Simulation summary

## TaMoReSe6, bromine substituting for selenium (Br(Se)) (next to 1 Mo and 2 Re) in a sheet, substitution level 1/18
DFT-LDA results
remark: doubtful
conduction band minimum below the vacuum level: 4.31 eV